Simulation summary

Formula	Space group	System	Theory	Remark	Result	lab value
Te$_2$Zr	#164	-2% isotropic strain within the (0001) plane	PBE+D3(BJ)	-	cell length a 3.786 Å; c 6.579 Å; theoretical density 7.042 g/cm^3; avg. NN distance r$_{NN}$ 2.869 Å; shortest center-to-vertex distance in the Te coordination polyhedron 2.869 Å; longest Te–X distance (X = first-shell neighbor) 2.869 Å	unstrained Te2Zr (CdI2 type, P-3m1): a = 3.95 Å; unstrained Te2Zr (P-3m1): density 6.38 g/cm³
BeO$_2$Zn	#31	-	PBE	-	cell length a 2.937 Å; unit cell dimension b 5.402 Å; c 4.724 Å; theoretical density 4.714 g/cm^3; avg. NN distance r$_{NN}$ 1.732 Å; shortest center-to-vertex distance in the Be coordination polyhedron 1.623 Å	-
ClH	#107	pressurized to 3 GPa	r²SCAN+D3(BJ)	doubtful	cell length a 3.549 Å; ΔV/V$_0$ -19.82 %	-
Co$_4$HfSi$_4$Zr	#65	+3% isotropic strain within the (001) plane	PBEsol	-	cell length a 5.385 Å; unit cell dimension b 9.839 Å; c 5.146 Å; theoretical density 7.525 g/cm^3; avg. NN distance r$_{NN}$ 2.366 Å; shortest center-to-vertex distance in the Co coordination polyhedron 2.247 Å	-
SbSiSr	#146	-	PBEsol	-	cell length a 10.30 Å; c 11.40 Å; theoretical density 4.521 g/cm^3; avg. NN distance r$_{NN}$ 2.760 Å; shortest center-to-vertex distance in the Sr coordination polyhedron 3.110 Å; longest Sr–X distance (X = first-shell neighbor) 3.768 Å	-
AgInNi	#156	-	PBEsol	-	cell length a 4.430 Å; c 5.524 Å; theoretical density 9.953 g/cm^3; avg. NN distance r$_{NN}$ 2.673 Å; shortest center-to-vertex distance in the Ni coordination polyhedron 2.659 Å; longest Ni–X distance (X = first-shell neighbor) 3.230 Å	-
GaIn$_3$Sb$_4$	#215	-	PBE	-	cell length a 6.533 Å; theoretical density 5.368 g/cm^3; avg. NN distance r$_{NN}$ 2.780 Å	-
CrO$_6$Sr$_4$	#15	-	PBE+U	-	cell length a 9.735 Å; unit cell dimension b 9.724 Å; c 6.954 Å; cell angle beta (conventional cell) 90.00 degrees	-
CuO	#194	+2% isotropic strain within the (0001) plane	PBE+D3(BJ)	-	cell length a 3.269 Å; c 16.47 Å; theoretical density 5.198 g/cm^3; avg. NN distance r$_{NN}$ 1.889 Å; shortest center-to-vertex distance in the O coordination polyhedron 1.887 Å; longest O–X distance (X = first-shell neighbor) 1.889 Å	unstrained CuO (C2/c): density 6.48 g/cm³
O$_6$Pb$_2$ScTa	#38	uniaxial strain ∥ [001]: +1%	PBEsol	-	cell length a 8.066 Å; unit cell dimension b 5.753 Å; c 5.897 Å; theoretical density 8.937 g/cm^3; avg. NN distance r$_{NN}$ 2.040 Å; shortest center-to-vertex distance in the Ta coordination polyhedron 1.888 Å	-
Cs$_2$Cu$_3$FeO$_4$	#72	-	PBE+U	-	cell length a 5.257 Å; unit cell dimension b 10.35 Å; c 12.40 Å	-
C$_3$N$_3$Ru$_2$Ta$_4$	#189	-	PBEsol	-	cell length a 5.068 Å; c 5.678 Å; theoretical density 13.20 g/cm^3; avg. NN distance r$_{NN}$ 2.187 Å; shortest center-to-vertex distance in the N coordination polyhedron 2.175 Å; longest N–X distance (X = first-shell neighbor) 2.286 Å	-
Ga$_2$SSe	#187	-3.6% isotropic strain within the (0001) plane	r²SCAN+rVV10	-	cell length a 3.535 Å; c 16.13 Å; theoretical density 4.766 g/cm^3; avg. NN distance r$_{NN}$ 2.358 Å; shortest center-to-vertex distance in the Ga coordination polyhedron 2.316 Å; longest Ga–X distance (X = first-shell neighbor) 2.433 Å	-
Li2Co3NbO8	P63mc	+1.2% uniaxial strain along [11-20]	PBE	-	cell length a 5.763 Å; c 9.311 Å; theoretical density 5.063 g/cm^3; avg. NN distance r$_{NN}$ 1.891 Å; shortest center-to-vertex distance in the Li coordination polyhedron 1.769 Å; longest Li–X distance (X = first-shell neighbor) 2.026 Å	-
As$_3$Cr$_5$Fe	#44	-	PBE	-	cell length a 6.949 Å; unit cell dimension b 10.72 Å; c 6.446 Å	-
Al$_2$O$_5$Zr	#63	+1% isotropic strain within the (001) plane	r²SCAN	-	cell length a 3.669 Å; unit cell dimension b 9.630 Å; c 10.19 Å; theoretical density 4.155 g/cm^3; avg. NN distance r$_{NN}$ 1.894 Å; shortest center-to-vertex distance in the Al coordination polyhedron 1.825 Å	-